Computed values

compound	symmetry	method	remark	top optical phonon [cm-1]
YPSe₄	P1̄, no. 2	MACE-MPA-0+D3(BJ) (machine-learned potential)	without LO-TO splitting	428
AlBN₂	P4̄m2, no. 115	r2SCAN	without LO-TO splitting	1087